At the DFT (r2SCAN) level, Sr2Pd3Si2 (space group C2/m) shows a nearest neighbours (Pd–Si) of 2.39 Å and a nearest neighbours (Sr–Si) of 3.17 Å. According to r²SCAN+U, CeVSbO$_{6}$ (space group P-31c) has a bulk over shear modulus of 2.78, a longitudinal sound speed of 6.48 km/s, a transverse sound speed of 3.20 km/s, a mean sound speed of 3.59 km/s, a Debye temperature of 457 K and a minimum lattice thermal conductivity of 1.3 W/(m K). At the DFT (r2SCAN) level, Sc$_{6}$Ir$_{5}$Cu (space group Cmmm) shows an interband ε2 (3 eV) of 7.0 and an interband ε2 (5 eV) of 17. According to hybrid DFT (HSE06), PdRh$_{2}$Se$_{4}$ (space group Fd-3m) has a calculated band gap of 0.0 eV. At the DFT (r2SCAN) level, La3Zn4In4 (space group Immm) shows an electrons per atom (filled shells, In 5s) of 1.2, a band centre from the Fermi level (filled shells, In 5s) of -5.75 eV, an electrons per atom (filled shells, In 5p) of 2.5 and a band centre from the Fermi level (filled shells, In 5p) of -2.50 eV. At the DFT (r2SCAN) level, EuB$_{2}$S$_{4}$ (space group P2$_{1}$/c) shows a nearest neighbours (B–S) of 1.88 Å and a nearest neighbours (Eu–S) of 2.93 Å. At the DFT (r2SCAN) level, KAsIF$_{3}$ (space group P-1) shows a distance to the next valence band of 0.00 eV. At the r²SCAN+rVV10 level, CsCuZnTe2 (space group Cmme) shows a mean Bader basin volume (Cs) of 39.1 Å³, a mean Bader basin volume (Cu) of 21.1 Å³, a mean Bader basin volume (Zn) of 16.2 Å³ and a mean Bader basin volume (Te) of 42.6 Å³. According to DFT (r2SCAN), RhPb$_{2}$ (space group I4/mcm) has a states at the Fermi level per eV per atom of its element (Rh 4d) of 0.64, a states at the Fermi level per eV per atom of its element (Pb 6s) of 0.080 and a states at the Fermi level per eV per atom of its element (Pb 6p) of 0.30. At the DFT (r2SCAN) level, YPt$_{2}$Cu (space group P4/mmm) shows a bulk modulus of 156 GPa. According to DFT (r2SCAN), NaSrPaO$_{4}$ (space group Imma) has a formation energy of -3.2 eV/atom. At the r²SCAN+rVV10 level, KYSiSe4 (space group P21) shows a distance to the next valence band of 0.00 eV. According to hybrid DFT (HSE06), CePI (space group C2/m) has a calculated band gap of 0.8 eV. At the r²SCAN+rVV10 level, RbNbS$_{6}$ (space group Cc) shows an electron density of states mass of 6.4 m_e, an effective density of conduction states at 300 K of 4.1e+20 per cm³, a distance to the next conduction band of 0.05 eV, a hole mass of 5.3 m_e, a hole density of states mass of 7.0 m_e and an effective density of valence states at 300 K of 4.6e+20 per cm³. At the DFT (r2SCAN) level, VCuSb (space group P4/nmm) (remark: metallic, and in good metals electrons carry most of the heat) shows a bulk over shear modulus of 1.90, a longitudinal sound speed of 4.48 km/s, a transverse sound speed of 2.49 km/s, a mean sound speed of 2.78 km/s, a Debye temperature of 324 K and a minimum lattice thermal conductivity of 0.81 W/(m K). According to hybrid DFT (HSE06), K5TlCl6 (space group C2/m) has a calculated band gap of 5.5 eV. According to DFT (r2SCAN), CaInSn (space group P6$_{3}$/mmc) has a permittivity at 633 nm (ε1) of 13 and a permittivity at 633 nm (ε2) of 29. At the r²SCAN+rVV10 level, NaCaAs (space group F-43m) shows a mean Bader basin volume (Na) of 10.2 Å³, a mean Bader basin volume (Ca) of 16.8 Å³ and a mean Bader basin volume (As) of 54.9 Å³. According to DFT (r2SCAN), AgPd(CO3)2 (space group P-1) has a bulk over shear modulus of 3.14, a longitudinal sound speed of 4.92 km/s, a transverse sound speed of 2.33 km/s, a mean sound speed of 2.62 km/s, a Debye temperature of 348 K and a minimum lattice thermal conductivity of 1.1 W/(m K). At the r²SCAN+rVV10 level, La$_{4}$InBiN (space group Cmcm) shows a states at the Fermi level per eV per atom of its element (N 2p) of 0.072. According to hybrid DFT (HSE06), LiUHfS$_{4}$ (space group Imma) has a calculated band gap of 0.0 eV. According to DFT (r2SCAN), V$_{4}$Rh$_{3}$Ir (space group Pmc2$_{1}$) has a mean Bader basin volume (V) of 9.3 Å³, a mean Bader basin volume (Rh) of 17.0 Å³ and a mean Bader basin volume (Ir) of 19.3 Å³. At the DFT (r2SCAN) level, NbCoP$_{2}$ (space group Pnma) shows a mean Bader charge (Nb) of 1.35 e, a mean Bader charge (Co) of 0.10 e and a mean Bader charge (P) of -0.73 e. According to r²SCAN+rVV10, ZnAl$_{2}$Te$_{4}$ (space group P-42m) has a volume of 30 Å³/atom.